DFT results

crystal	theory	remark	result
NH$_3$ + O → NH$_2$ + OH reaction with all species adsorbed on Ir(211)	optB88-vdW//rev-vdW-DF2	not checked against measurements	reaction energy E$_{rxn}$, non-interacting separate adsorbates -0.30 eV
missing oxygen atom in amorphous In-Ga oxide with an In-to-Ga atomic ratio of 1:5	DD-PBE0	a learned potential made the glass; not checked against measurements	site-to-site standard deviation of the +2/0 thermodynamic transition level 0.42 eV; site-to-site standard deviation of the +2/0 thermodynamic transition level, allowing any energy-lowering hop in each charge state 0.29 eV; site-to-site spread (SD) of the +2/0 CTL, both charge states held at one site 0.46 eV